Computed values

Task: estimate the r2SCAN meta-GGA result for an O atom (bonded to 4 In; 2.69 Å from the defect) at interstitial H (charge -1; as a hydroxyl; nearest metals In at 2.5 Å, In at 2.7 Å, In at 2.7 Å, In at 2.7 Å and In at 2.8 Å) in amorphous In-Ga oxide (In:Ga = 2:1) (remark: such values missed their lab check; a learned potential made the glass; metals trap two of the electrons, and in HSE06 such forms are almost never as stable as charge +1; includes a lasting rearrangement of the glass).
Answer: ¹⁷O quadrupolar coupling constant C_Q 3.84 MHz and electric-field-gradient (EFG) asymmetry η 0.39

Q: What does DD-PBE0 on HSE06 geometries give for Al on B's site next to B on N's site in h-BN (P63/mmc) (at the measured lattice, charge +1, spin 1/2, about Cs symmetry, nucleus: Al with 3 N at 1.77 to 1.99 Å, part of the defect, 2.19 Å from the atom with the most spin) (remark: the isotropic part lacks core polarization)?
A: The ²⁷Al isotropic hyperfine coupling constant is 161 MHz and the ²⁷Al anisotropic hyperfine constant b (A∥ = a + 2b) is 17.0 MHz.

Q: What does r2SCAN + harmonic transition-state theory give for a germanium dangling bond with two Si back-bonds and one Ge back-bond near the SiO$_2$/Si$_{0.5}$Ge$_{0.5}$(001) interface, Si$_{0.5}$Ge$_{0.5}$ relaxed (0.5 Å into the Si0.5Ge0.5 from interface 2, total charge 0, reaction: Ge-H + HF → Ge-F + H2) (remark: one path at one site in one model; the products have a lower arrangement; only H's modes are counted; no tunnelling; not checked against measurements)?
A: The deuterium kinetic isotope effect (k$_H$/k$_D$) for the backward reaction at 125 °C is 2.3 and the deuterium kinetic isotope effect (k$_H$/k$_D$) for the backward reaction at 400 °C is 2.0.

Task: estimate the r2SCAN meta-GGA result for Zr substituting for Al at the (112)[1-10] symmetric tilt grain boundary in θ-CuAl2 (substituting for Al 1.1 Å from the boundary plane, one solute atom per 0.83 nm²) (remark: not checked against measurements).
Answer: segregation energy E$_{seg}$ (zero: solute substituting in bulk CuAl$_2$, negative: bound) -0.16 eV

Task: estimate the HSE06 hybrid DFT result for the (N$_{\mathrm{O}}$ + N$_{\mathrm{O}}$) complex in m-hafnium dioxide (3-fold Hf-coordinated O site (mean distance 2.08 Å) and 3-fold Hf-coordinated O site (mean distance 2.08 Å), total magnetic moment 2 μB for q = +2 and 1 μB for q = +1) (remark: the spin is unsure; such values missed their lab check).
Answer: reorganization energy in charge state +2, from the optimized geometry of charge state +1 1.28 eV, Huang–Rhys S of the final charge state +2 after a vertical transition at the geometry of charge state +1 32, effective phonon frequency ħΩ for charge state +2 in the +2/+1 configuration coordinate diagram 35 meV, reorganization energy in charge state +1, from the optimized geometry of charge state +2 1.24 eV, Huang–Rhys S of the final charge state +1 after a vertical transition at the geometry of charge state +2 31 and effective phonon frequency ħΩ for charge state +1 in the +2/+1 configuration coordinate diagram 34 meV

Task: estimate the HSE06+D3(BJ)//r2SCAN+rVV10 result for a 4-atom Rh cluster on α-cristobalite SiO2(101) with 4.9 single silanols per nm² (lowest form found, unreacted with the surface) (remark: the same calculation in r2SCAN+rVV10 missed its lab check; may include a change of the surface itself; the intact adatom is only metastable; rests on an intact structure that is metastable against reacting with the surface).
Answer: E$_b$/n relative to isolated adatoms (positive = attractive) 1.25 eV

Q: What does HSE06 on r2SCAN geometries give for an O atom (bonded to 2 In and 2 Zn; 2.81 Å from the defect) at an O vacancy holding one H (charge +1; as H on metal; the missing O was bonded to 2 In and 2 Zn; nearest metals Zn at 1.9 Å, In at 2.2 Å, In at 2.4 Å, Zn at 2.7 Å and Zn at 3.6 Å) in amorphous oxide of In and Zn in the atomic ratio 1:5 (remark: such values missed their lab check; a learned potential made the glass)?
A: The ¹⁷O quadrupolar coupling constant C_Q is -3.41 MHz.

Q: What does r2SCAN+rVV10 on r2SCAN geometries give for Pt_i in a-SiCN:H ([H] = 39 at.%) (net charge 0, mean of the cells) (remark: not checked against measurements; the glass is a bond-switching model; a lower path may be missing)?
A: The migration barrier over 10 Å from the lowest-energy site is 2.97 eV.

Task: estimate the transition-state theory with Eckart tunneling on PBE0-D3(BJ)//ωB97X-D3(BJ) result for the gas-phase conversion of BBr$_3$ to BBr$_2$OCH$_2$CH$_3$ via protonolysis by CH$_3$CH$_2$OH with release of HBr (remark: the same calculation in ωB97M-V missed its lab check on rates).
Answer: log₁₀[k$_∞$(100 °C)/(cm³ molec⁻¹ s⁻¹)] -14.6, log₁₀[k$_∞$(200 °C)/(cm³ molec⁻¹ s⁻¹)] -14.6, log₁₀[k$_∞$(300 °C)/(cm³ molec⁻¹ s⁻¹)] -14.6 and log₁₀[k$_∞$(400 °C)/(cm³ molec⁻¹ s⁻¹)] -14.6

Task: estimate the DLPNO-CCSD(T)/CBS//B3LYP-D4 plus ωB97M-V/SMD solvation result for the cleavage of the Si-H bond of Si(CH$_3$)$_3$-H (a cluster model of hydrogen-rich SiC or SiCO) by HF$_2$⁻ in aqueous solution (direct mechanism with no adduct intermediate, 3 additional explicit waters, etchant concentration 1 mol/L) (remark: this method missed its lab check; the change with temperature is unreliable).
Answer: decadic logarithm of the Eyring–Polanyi rate per bond in s⁻¹ at 80 °C with etchant at 1 mol dm⁻³ -3.6

Q: What does transition-state theory with Eckart tunneling on PBE0-D3(BJ)//ωB97X-D3(BJ) give for the gas-phase reaction Mo(MeCp)(CO)(NO) + C6H5OH → MoH(OC6H5)(MeCp)(CO)(NO) (second reactant: a molecular model of a phenolic hydroxyl; surface modeled: an oxidised carbon mask, or a resist) (remark: not checked against measurements; overstated, as the saddle lies below the reactants)?
A: The log₁₀[k$_∞$(100 °C)/(cm³ molec⁻¹ s⁻¹)] is -12.8, the log₁₀[k$_∞$(200 °C)/(cm³ molec⁻¹ s⁻¹)] is -13.5, the log₁₀[k$_∞$(300 °C)/(cm³ molec⁻¹ s⁻¹)] is -13.9 and the log₁₀[k$_∞$(400 °C)/(cm³ molec⁻¹ s⁻¹)] is -14.2.

Task: estimate the RPBE on rescaled r2SCAN geometries result for one nitrogen atom introduced into the amorphous Ta$_{50}$Si$_{20}$N$_{30}$ structure (avg. over cells, w/o ZPE) (remark: not checked against measurements; the glass itself settled at a site, which makes this unsure; a learned potential made the glass).
Answer: ΔE$_{sol}$ per atom from N$_2$(g) at the lowest-energy site -0.90 eV

Task: estimate the r2SCAN meta-GGA result for Co diffusion along the Σ13 (320)[001] symmetric tilt grain boundary in fcc Cu (remark: this method missed its lab check).
Answer: segregation energy referenced to the solute's lowest-energy site in bulk Cu (negative values favor segregation) -0.01 eV

Task: estimate the LC-ωPBE-D3(BJ)/SMD//B3LYP-D4 result for the Sn-O hydrolysis step in acidic wet etching of SnO$_2$ (modeled by the Sn(OH)$_3$-OSn(OH)$_3$ cluster) with aqueous H$_3$O⁺ (hydrolysis reaction, 3 additional explicit waters, etchant concentration 1 mol/L) (remark: this method missed its lab check; the metal has fewer neighbors than in many solids, so may react far more easily than its film; the metal may hold too few waters; ωB97M-V's barriers on metals are below measured ones; forms with a further bridge, which can be much lower, were left out).
Answer: Gibbs free energy barrier at 25 °C (largest rise from the reactants or any preceding minimum) 47.4 kJ mol⁻¹ and decadic logarithm of the Eyring–Polanyi rate per bond in s⁻¹ at 25 °C with etchant at 1 mol dm⁻³ 4.5

Q: What does PBEsol on HSE06 geometries give for the (B$_{\mathrm{Ga}}$ + Be$_{\mathrm{Ga}}$) complex in GaN (gallium(III) nitride) (charge 0, spin 1/2, about Cs symmetry, nucleus: Ga with 4 N at 1.92 to 2.01 Å, 2.01 Å from the atom with the most spin, mean of 2 alike)?
A: The ⁶⁹Ga quadrupole coupling constant is 17.9 MHz and the net unpaired spin inside the atomic Voronoi polyhedron is -0.004 electrons.

Task: estimate the r2SCAN meta-GGA result for GaP:Te (F-43m, [Te] = 1.5×10²¹ cm⁻³, 6.25% of the P sublattice) (non-SOC calculation, ordered array of neutral impurities, host at its undoped r2SCAN lattice constants) (remark: not checked against measurements).
Answer: electron Fermi energy (E$_F$ − E$_c$) from the unperturbed host band structure at the same carrier concentration 0.309 eV and g(E$_F$) of the undoped host in the rigid-band model at equal electron concentration 9.7e+21 per eV per cm³

Q: What does PBEsol on HSE06 geometries give for the (Ti$_{\mathrm{Si}}$ + C$_{\mathrm{i}}$) complex in 4H-carborundum (P6$_3$mc) (4H polytype, charge -1, spin 1/2, on the quasi-cubic site of Si, about Cs symmetry, nucleus: C with 1 C at 1.38 Å, 1 Si at 1.71 Å and 1 Ti at 1.91 Å, part of the defect and with the most spin)?
A: The isotropic ¹³C hyperfine coupling constant is 26.1 MHz, the dipolar ¹³C hyperfine coupling constant T (A∥ = a$_{iso}$ + 2T) is 36.3 MHz and the net unpaired spin inside the atomic Voronoi polyhedron is 0.388 electrons.

Task: estimate the HSE06 hybrid DFT result for the (Si$_{\mathrm{Hf}}$ + H$_{\mathrm{i}}$) complex in HfSiO$_4$ (hafnium orthosilicate) (I4$_1$/amd) (most stable configuration of each charge state) (remark: not checked against measurements).
Answer: hydrostatic strain-induced shift in formation energy for charge state q = +1 at ΔV/V = -1.5%, with E$_F$ at the valence band maximum -124 meV, hydrostatic strain-induced shift in formation energy for charge state q = +1 at ΔV/V = +1.5%, with E$_F$ at the valence band maximum 97 meV, ΔE$_{form}$ (-2% biaxial strain, (001) plane, q = +1, E$_F$ at VBM) -644 meV, ΔE$_{form}$ (+2% biaxial strain, (001) plane, q = +1, E$_F$ at VBM) 468 meV, ΔE$_{form}$ (-1% strain, uniaxial stress ∥ [100], q = +1, E$_F$ at VBM, most stable orientation) -220 meV and ΔE$_{form}$ (+1% strain, uniaxial stress ∥ [100], q = +1, E$_F$ at VBM, most stable orientation) 39 meV

Task: estimate the optB86b-vdW result for ZrSe$_2$ under ZrSSe (Se-Zr-S from the bottom), AbC BaC-stacked bilayer (stacking sequence read from the bottom up, capital letters denote anions, lattice-matched by strain) (remark: not checked against measurements).
Answer: ΔV (top vacuum − bottom vacuum) -50.5 mV, interlayer shear frequency ω$_S$ in the rigid-layer model 14.3 cm-1 and LB mode frequency (rigid-layer approximation) 33.5 cm-1

Task: estimate the ωB97M-V/SMD//B3LYP-D4 result for the second intermediate in the aqueous cleavage of the Si-H bond of SiH2(OH)-H by OH⁻ (3 further explicit waters, etchant at 1 mol/L, associative path; at this point: with the bond broken and a new group on the center).
Answer: intrinsic atomic orbital partial charge on the central silicon atom 1.37 e and net atomic charge of the leaving H from IAO population analysis -0.54 e

Task: estimate the r2SCAN+rVV10 result for a WGe$_2$N$_4$ homobilayer, layers parallel, sliding from AbBcBbA BcCaCcB into AbBcBbA CaAbAaC stacking (site letters run upward through the stack, cations lowercase and anions uppercase).
Answer: cell parameter a (kept at the isolated-layer value) 2.997 Å

Q: What does ωB97M-V/C-PCM//B3LYP-D4 give for the aqueous reaction Cl2 + Si2H6 → SiH3Cl + SiH3Cl (undissociated solutes at 1 mol L⁻¹ in pure water, no explicit solvent molecules) (remark: checked against only a few measurements)?
A: The free energy of reaction ΔG$_r$ (T = 25 °C) is -358.4 kJ mol⁻¹.

Q: What does RPBE//r2SCAN+rVV10 give for the reaction H(g) + F* → HF(g) (abstraction by a radical) at a surface Ge atom on Ge(111) surface with F termination (1.25 nm² surface cell) (remark: not checked against measurements)?
A: The energy of adsorption before reaction, with negative values for bound states is 0.02 eV, the energy of the separated products relative to the separated reactants is -1.57 eV, the energy of the adsorbed products relative to the separated reactants, before desorption is -1.66 eV and the energy cost of desorbing the gaseous product from the surface is 0.09 eV.

Task: estimate the DFT (PBEsol) result for the band of the Si-H stretch of SiH bonded to three Si (2 modes per cell) beside the reacting site before the step AsH3(g) → AsH2* + H* (at two bonded surface atoms (bare Si and bare Si)) on otherwise hydrogen-covered silicon (110) face (cell area 1.3 nm²).
Answer: intensity-weighted mean harmonic frequency 2081 cm-1